DFT results

compound; symmetry; system; theory; N(E) within ~0.4 eV of EF [states/eV per atom]
PdNiGe; P4/nmm; Mg substituting for Pd, 1 in 8; r²SCAN+rVV10; 0.369
Al₂InMgSr; Imm2, no. 44; point defect Ba_Sr, 1 of 9 replaced; rev-vdW-DF2; 0.290
Au₆Zr₂Sc; C2/m, no. 12; neutral point defect Sc_Zr, 27-atom supercell; HSE06; 0.319
B2 AlPd; Pm-3m, no. 221; point defect Mo_Pd, 1 of 16 replaced; TM; 0.367